| Compound | Symmetry | System | Method | Remark | Result | experiment |
|---|---|---|---|---|---|---|
| ZrNbSe2Te2 | C2/m | - | optB88-vdW | - | DOS near EF (about ±0.4 eV) 0.429 states/eV per atom | - |
| Ta6Ir5Ru3Al2 | I4mm | - | GGA-PBEsol | - | volume 15 Å^3/atom | - |
| HfSn3S5Se3 | Pm | - | rVV10 | - | bulk modulus 34 GPa | - |
| C11b Cr2Al | I4/mmm | substitutional beryllium impurity at the aluminum site, 1 in 9 | HSE | - | DOS near EF (about ±0.4 eV) 0.471 states/eV per atom | - |
| ScTi2Ga4 | I4/mmm | neutral Sc-on-Ga antisite, 28-atom cell, from the pure elements | GGA-PBEsol | - | E_form 1.5 eV | - |
| CsBH4 | F-43m | - | r²SCAN | - | enthalpy of formation -0.5 eV/atom | CsBH4 (Fm-3m): formation enthalpy -264 kJ/mol (298 K) |
| hexagonal La2O3 | - | - | LDA | doubtful | CBM effective mass 1.29 mₑ | - |
| Zr2Ge | - | (101) film, about 10 Å thick, with Al for the outermost Ge | GGA-PBEsol | - | average nearest-neighbor distance 2.769 Å; vertical distance between the top and bottom atoms 8.876 Å; nearest-neighbour distance from a substitution site to the rest of the slab 2.770 Å | - |
| AgInTeSe | P2_1 | - | MACE-MPA-0 (machine-learned potential) | - | vt (polycrystal) 1.389 km s⁻¹; Debye temperature from elastic constants 146.5 K | - |
| A15 V3Pd | - | substitutional silicon impurity at the vanadium site, 1 in 24 | GGA-PBEsol | - | DOS near EF (about ±0.4 eV) 1.231 states/eV per atom | - |
| PtSn2Nb2S10 | Cm | 2D sheet, 2 layers | rVV10 | - | energy of cleavage 0.4 J/m^2 | - |
| HfZrTaS6 | P312 | neutral sulfur vacancy, 27-atom cell | OFR2 | - | DOS near EF (about ±0.4 eV) 0.425 states/eV per atom | - |
| AgCu2BiF8 | I422 | substitutional chromium impurity at the copper site, 1 in 4 | r2SCAN+rVV10 | doubtful: the moment doesn't fit the electron count, so bands are partly filled on this k-mesh | M_tot per cell 6.683 Bohr magnetons; largest local magnetic moment (spin contribution) 3.144 Bohr magnetons | - |
| Cu2PdGeSe4 | I-42m | substitutional phosphorus impurity at the selenium site, 1 in 16 | BEEF-vdW | doubtful: it includes the strain energy of another functional's geometry | substitution energy E_sub 0.4 eV | - |
| CdSnZn2Te4 | I-4 | substitutional gallium impurity at the cadmium site, 1 in 4 | SevenNet-0 (machine-learned potential) | - | substitution energy E_sub 0.5 eV | - |
| cubic perovskite BaNbO3 | Pm-3m | substitutional ytterbium impurity at the barium site, 1 in 8 | HSE | doubtful | DOS near EF (about ±0.4 eV) 0.245 states/eV per atom | - |